Crystal	Space group	Case	Functional	Remark	Result
a free-standing (110) film of 6 cation layers cut from tetragonal (P42/nmc) Hf0.5Zr0.5O2	-	indexed on a 3.6 × 3.6 × 5.2 Å cell, Hf and Zr in alternate planes, with 2 H2O taken up on each face per 26 Å² cell	r2SCAN on r2SCAN+rVV10 geometries	the same calculation in r2SCAN+rVV10 missed its lab check; it may have no barrier to the lower form; only metastable	surface energy (mean of both faces, relative to the crystal and free H2O at 0 K) -0.27 J/m2; energy change from the bare film (per H2O taken up, negative if favorable) -1.793 eV
a free-standing (0001) film of 3 cation layers cut from wurtzite (P63mc) GaN	-	2×2 cell, with 3 × (OH⁻ added on the positive face and H⁺ added on the negative face) per 35 Å² cell	r2SCAN on r2SCAN+rVV10 geometries	not checked against measurements	surface energy (mean of both faces, relative to the crystal and free H2O at 0 K) 0.19 J/m2; energy relative to the bulk wurtzite (P63mc) phase and free H2O at 0 K 71.0 meV per cation
a free-standing (101) film of 8 cation layers cut from polar orthorhombic (Pca21) HfO2	-	polar axis c, in-plane lattice relaxed, with areas as cut, with 1 × (OH⁻ added on the positive face and H⁺ added on the negative face) per 36 Å² cell	PBEsol on r2SCAN+rVV10 geometries	not checked against measurements	surface energy (mean of both faces, relative to the crystal and free H2O at 0 K) 1.16 J/m2; energy relative to the bulk monoclinic (P21/c) phase and free H2O at 0 K 390.3 meV per cation; energy of the crystal that it was cut from relative to the bulk monoclinic (P21/c) phase 60.0 meV per cation
freestanding ZrO2 membrane with (100) faces and 6 cation layers, derived from the monoclinic P21/c polymorph	-	adsorbate-free	r2SCAN+rVV10	not checked against measurements	surface energy (mean of both faces) 1.95 J/m2; energy relative to the bulk monoclinic (P21/c) phase 562.1 meV per cation; magnitude of the difference between its faces' vacuum levels 0.00 eV
dinickel silicide(001) surface	Pnma, no. 62	outer planes as cut: Ni/Si/Ni/Ni at depths of 0.0/0.6/1.0/1.9 Å, axes: 5.0 × 3.7 × 7.0 Å	RPBE//rev-vdW-DF2	not checked against measurements	surface energy 1.75 J/m2
substrate-free alpha-Ga2O3 film (R-3c corundum) with (01-12) orientation and 6 layers of cations	-	indices in the a, b, c = 5.0, 5.0, 13.4 Å setting, adsorbate-free	r2SCAN+rVV10	not checked against measurements	surface energy (mean of both faces) 1.78 J/m2; energy relative to the bulk β (C2/m) phase 492.2 meV per cation; energy of the crystal that it was cut from relative to the bulk β (C2/m) phase -1.3 meV per cation; magnitude of the difference between its faces' vacuum levels 0.00 eV
niobium trialuminide(103) surface	I4/mmm, no. 139	outer planes as cut: Al/Al/Nb/Al at depths of 0.0/0.6/1.2/1.7 Å, axes: 3.8 × 3.8 × 8.6 Å	RPBE//rev-vdW-DF2	not checked against measurements	surface energy (at mid-range chemical potentials) 1.88 J/m2
a free-standing (111) film of 2 cation layers cut from cubic (fluorite, Fm-3m) CeO2	-	bare	LDA on r2SCAN+rVV10 geometries	not checked against measurements	surface energy (mean of both faces) 1.01 J/m2; energy relative to the bulk cubic (fluorite, Fm-3m) phase 808.0 meV per cation; magnitude of the difference between its faces' vacuum levels 0.00 eV
substrate-free alpha-Al2O3 film (R-3c corundum) with (01-12) orientation and 8 layers of cations	-	Miller indices referred to a 4.8 × 4.8 × 13.0 Å cell, 1 HF adsorbed per 24 Å² surface cell on each side	PBEsol on r2SCAN+rVV10 geometries	not checked against measurements	surface energy (mean of both faces, relative to the crystal and free HF at 0 K) 0.46 J/m2; energy relative to the bulk α (corundum, R-3c) phase and free HF at 0 K 86.6 meV per cation; energy change from the bare film (per HF taken up, negative if favorable) -2.090 eV
a free-standing (100) film of 4 cation layers cut from rutile (P42/mnm) SnO2	-	bare	PBEsol on r2SCAN+rVV10 geometries	not checked against measurements	surface energy (mean of both faces) 1.27 J/m2; energy relative to the bulk rutile (P42/mnm) phase 602.1 meV per cation; magnitude of the difference between its faces' vacuum levels 0.00 eV
scandium monosilicide(010) surface	Cmcm, no. 63	outer planes as cut: Si/Sc/Sc/Si at depths of 0.0/0.6/2.8/3.3 Å, axes: 4.0 × 9.9 × 3.7 Å	rev-vdW-DF2	not checked against measurements	surface energy 1.81 J/m2
a free-standing (11-20) film of 10 cation layers cut from wurtzite (P63mc) ZnO	-	with 1 H2O taken up on each face per 29 Å² cell	one-shot HSE06 on r2SCAN+rVV10 orbitals and geometries	the same calculation in r2SCAN+rVV10 missed its lab check	surface energy (mean of both faces, relative to the crystal and free H2O at 0 K) 0.42 J/m2; energy change from the bare film (per H2O taken up, negative if favorable) -1.115 eV
free-standing wurtzite (P6_3mc) AlN(11-20) slab with 10 cation layers	-	after in-plane lattice relaxation, areas referred to the as-cut slab, bare surfaces	r2SCAN+rVV10	not checked against measurements	surface energy (mean of both faces) 2.74 J/m2; energy relative to the bulk wurtzite (P63mc) phase 456.7 meV per cation; magnitude of the difference between its faces' vacuum levels 0.00 eV
MoSi2	-	(4 3 -1) surface, C11b structure, unreconstructed, vicinal to (110), second lowest-energy edge termination in PBEsol at midway chemical potentials, whose least coordinated atom is Si with 5 neighbours, with 1 more Si atom per period than the crystal and its terraces would have	DFT-PBEsol	not checked against measurements	surface energy (chemical potentials midway between the pure elements' limits) 2.60 J/m2
AlPd(210) surface	P213, no. 198	outer planes as cut: AlPd/AlPd/Pd/Al at depths of 0.0/1.5/1.7/1.8 Å	RPBE//rev-vdW-DF2	not checked against measurements	surface energy 1.67 J/m2
rhodium silicide(101) surface	Pnma, no. 62	outer planes as cut: Si/Si/Si/Rh2 at depths of 0.0/1.1/1.6/1.8 Å, axes: 5.6 × 3.1 × 6.4 Å	optB88-vdW//rev-vdW-DF2	not checked against measurements	surface energy (at mid-range chemical potentials) 2.20 J/m2
a free-standing (100) film of 8 cation layers cut from rock salt (Fm-3m) MgO	-	2×2 cell, with 2 × (O replaced by NH) on each face per 35 Å² cell	r2SCAN+rVV10	not checked against measurements	surface energy (mean of both faces, relative to the crystal and free NH3 and H2O at 0 K) 2.90 J/m2; energy relative to the bulk rock salt (Fm-3m) phase and free NH3 and H2O at 0 K 396.2 meV per cation; energy change from the bare film (per O replaced by NH, taking up NH3 and giving off H2O, negative if favorable) 1.765 eV
tantalum disilicide(10-10) surface	P6422, no. 181	outer planes as cut: Si2/Ta/Si2/Si at depths of 0.0/0.7/1.3/2.0 Å	optB88-vdW//rev-vdW-DF2	not checked against measurements	surface energy (at mid-range chemical potentials) 2.25 J/m2
free-standing brookite TiO2(010) slab with 7 cation layers	-	indices in the a, b, c = 9.2, 5.4, 5.1 Å setting, adsorbate-free	one-shot HSE06 on r2SCAN+rVV10 orbitals and geometries	not checked against measurements	surface energy (mean of both faces) 0.91 J/m2
Rh2Si(001) surface	Pnma, no. 62	outer planes as cut: Rh/Si/Rh/Rh at depths of 0.0/0.3/0.9/1.7 Å, axes: 5.5 × 3.9 × 7.4 Å	optB88-vdW//rev-vdW-DF2	not checked against measurements	surface energy 2.20 J/m2
zirconium trialuminide(103) surface	I4/mmm, no. 139	outer planes as cut: Al/Al/Al/Zr at depths of 0.0/0.4/0.8/1.2 Å, axes: 4.0 × 4.0 × 17.3 Å	r2SCAN+rVV10//rev-vdW-DF2	not checked against measurements	surface energy (at mid-range chemical potentials) 1.95 J/m2
iridium monosilicide(110) surface	Pnma, no. 62	outer planes as cut: Ir2/Si/Si/Ir2 at depths of 0.0/0.5/0.9/1.4 Å, axes: 5.6 × 3.3 × 6.3 Å	r2SCAN+rVV10//rev-vdW-DF2	not checked against measurements	surface energy (at mid-range chemical potentials) 2.79 J/m2
CoSi2	Fm-3m	(211) surface	optB88-vdW//rev-vdW-DF2	not checked against measurements	surface energy 1.91 J/m2
rhodium(775) surface	Fm-3m, no. 225	miscut from (111), without reconstruction	r2SCAN+rVV10 on rescaled PBEsol geometries	not checked against measurements; run without spin, though a magnetic state lies lower	surface energy 2.79 J/m2
titanium monosilicide(001) surface	Pnma, no. 62	outer planes as cut: Si/Ti/Ti/Si at depths of 0.0/0.1/1.4/1.5 Å, axes: 6.5 × 3.6 × 5.0 Å	RPBE//rev-vdW-DF2	not checked against measurements	surface energy 2.17 J/m2